Simulation summary

[r2SCAN] Cu16GaB15Se32 (space group I-4), (101) surface: surface energy σ = 0.45 J m⁻²
[r2SCAN+rVV10] La₅IrPb₂(201) slab (space group Pbam): surface energy σ = 0.92 J m⁻²
[r2SCAN] BaHf(BO₃)₂(101̄4) slab (space group R3̄c): surface energy σ = 0.78 J m⁻²
[r2SCAN] Pd₁₇In₄Se₄(210) slab (space group I4/m): surface energy σ = 0.97 J m⁻²
[r2SCAN+rVV10] SrZnSnSe4 (space group Fdd2), (210) surface: surface energy σ = 0.51 J m⁻²
[r2SCAN+rVV10] CuCd8Sb15 (space group P1), (201) surface: surface energy σ = 0.49 J m⁻²
[r2SCAN+rVV10] InNbTeO₅(TeO₃) (space group Pca2₁), (011) surface: surface energy σ = 1.07 J m⁻²
[PBEsol] LaPd₂Ga₃(112̄0) slab (space group P6/mmm): surface energy σ = 1.25 J m⁻²